- low-density a-InGaZnO₄ model with ρ = 5.53 g·cm⁻³, Zn atom (bonded to 3 O and 1 H; to 4 O without the defect; 1.88 Å from the defect) at an O vacancy holding two H (charge 0; as two H on metals; the missing O was bonded to 2 In and 2 Zn; nearest metals In at 2.0 Å, Zn at 2.2 Å, In at 2.3 Å, Zn at 2.5 Å and Zn at 3.5 Å): r2SCAN (remark: such values missed their lab check; a learned potential made the glass) ⁶⁷Zn NQCC (C_Q) 34.2 MHz, asymmetry parameter of the nuclear quadrupole interaction 0.78